Computed values

With r²SCAN+rVV10, we obtain for a surface O atom (bonded to Si, and to Zr of the adsorbate; accepting an H bond from O; 0.6 Å below the adsorbate-free surface's top heavy atom; one of 2 alike) beside the adsorbed product of the step O-H* + O-Zr(C5H5)(NMe2)2* → (O)2Zr(C5H5)(NMe2)* + HNMe2 (earlier: ZrCp(NMe2)3 binds at O-H and loses NMe2 as HNMe2) on amorphous SiO2 surface at a coverage of 4.1 OH per nm² (coverage 0.69 per nm²) (remark: one small patch, and a learned potential made the glass; the surface is metastable, as it has a lower form; the product may have lower forms) an oxygen–silicon bond length of 1.61 Å, an O–Zr bond length to the adsorbate of 2.04 Å and a H···A hydrogen-bond length (accepted from O) of 1.64 Å.